HfO(OH)Cl in P21/m / hybrid DFT (HSE06) / E$_{form}$: -2.41 eV atom⁻¹
Br$_{3}$H$_{2}$ in No. 2 / r²SCAN+rVV10 / volumetric mass density: 3.34 g/cc / energy relative to competing phases: 17 meV per atom / cohesive energy of the solid: 2.02 eV atom⁻¹
Cs4Pb3P4S15 in P1 / DFT (r2SCAN) / volumetric mass density: 3.62 g/cc / energy relative to competing phases: 48 meV per atom / cohesive energy of the solid: 3.46 eV atom⁻¹
CaCuFS in No. 129 / DFT (r2SCAN) / magnetic moment per atom: 0.00 Bohr magnetons per atom
AlSe$_{2}$Tl in No. 140 / r²SCAN+rVV10 / volumetric mass density: 6.25 g/cc / energy relative to competing phases: -71 meV per atom / cohesive energy of the solid: 3.75 eV atom⁻¹
CaMg$_{2}$Si$_{2}$Sr in No. 99 / hybrid DFT (HSE06) / calculated energy band gap: 0.22 eV
Rb3RhH4 in I4/mmm / DFT (r2SCAN) / volume per atom: 18.9 Å^3/atom
YCo2Ru2B4 in Pmmn / DFT (r2SCAN) / volume per atom: 10.7 Å^3/atom